Cr$_2$Se$_2$S (Pbcn) by r²SCAN+rVV10 → ρ 5.34 g/cm3, E$_{compound}$ − E$_{competing}$ phases 32 meV per atom, crystal binding energy relative to isolated atoms 4.07 eV atom⁻¹